{"compound": "low-density amorphous InGaZnO4 (5.24 g/cm³)", "system": "O atom (bonded to 2 In and 1 Ga; 2.58 Å from the defect) at interstitial H (charge -1; as H on metal; nearest metals Ga at 1.6 Å, In at 2.0 Å, Ga at 2.9 Å, Ga at 3.1 Å and Ga at 3.1 Å)", "method": "r2SCAN", "remark": "not checked against measurements; a learned potential made the glass; usually not the lowest form at this charge; without the cell's charged background, about 0.2 eV higher per unit of positive charge; with the core hole its sign may differ", "initial-state O 1s binding-energy shift (relative to its element's mean in the defect-free film) [eV]": -0.35, "initial-state O 1s binding-energy shift (relative to the same atom without the defect) [eV]": -0.34}